Computed values

When In2Al3P5 (#44) is calculated with GGA-PBEsol, the harmonic mean of the directional hole effective masses is 0.286 m₀, the GH is 39.87 GPa and the Young's modulus E in the Hill approximation is 102.3 GPa.